First-principles data

PBE+rVV10L gives the (001) surface of In (I4/mmm) (11.6 Å film) an average DOS within approximately ±0.2 eV of the Fermi level of 0.586 states/eV per atom.
LDA gives WMo₂(001) surface (Cmcm, no. 63) (film thickness 8.9 Å) an average DOS within approximately ±0.2 eV of the Fermi level of 0.920 states/eV per atom.
GGA-PBE predicts that the (010) surface of TaTiO4 (Cmmm) (13.6 Å film) has an average DOS within approximately ±0.2 eV of the Fermi level of 0.416 states/eV per atom, a spin polarization near the Fermi level of 70.03 % and a maximum atom-resolved spin moment of 0.419 Bohr magnetons.
BLYP predicts that a (0001)-oriented film of Ru (with a thickness of about 11 Å) has an average DOS within approximately ±0.2 eV of the Fermi level of 1.224 states/eV per atom.
GGA-PBEsol gives WMo₃N₂(100) surface (Imm2, no. 44) (film thickness 4.2 Å) (remark: doubtful) an average DOS within approximately ±0.2 eV of the Fermi level of 0.944 states/eV per atom.
GGA-PBE gives the (111) surface of L12 AuPd3 (Pm-3m) (9.1 Å film) an average DOS within approximately ±0.2 eV of the Fermi level of 1.479 states/eV per atom.
GGA-PBE gives a (100) film of Li2AgCd (about 11 Å thick ({110} on the underlying cubic axes)) (remark: doubtful) an average DOS within approximately ±0.2 eV of the Fermi level of 0.403 states/eV per atom.
GGA-PBE predicts that TiNbSi₄(010) surface (P2₁/m, no. 11) (film thickness 7.1 Å) has an average DOS within approximately ±0.2 eV of the Fermi level of 0.409 states/eV per atom.
GGA-PBEsol gives the (11-20) surface of RhCo (P-6m2) (5.3 Å film) an average DOS within approximately ±0.2 eV of the Fermi level of 1.363 states/eV per atom, a spin polarization near the Fermi level of -54.65 % and a maximum atom-resolved spin moment of 2.070 Bohr magnetons.
GGA-PBEsol gives dhcp Co(0001) surface (P6₃/mmc, no. 194) (film thickness 6.0 Å) an average DOS within approximately ±0.2 eV of the Fermi level of 1.146 states/eV per atom, a spin polarization near the Fermi level of -74.46 % and a maximum atom-resolved spin moment of 1.768 Bohr magnetons.
r²SCAN gives a (001)-oriented film of NbC (thickness ~11 Å, Ti replacing the outermost Nb atoms) an average DOS within approximately ±0.2 eV of the Fermi level of 0.386 states/eV per atom.
GGA-PBE gives Ge₄SiC₃(112̄0) surface (P3m1, no. 156) (film thickness 8.4 Å) an average DOS within approximately ±0.2 eV of the Fermi level of 0.288 states/eV per atom.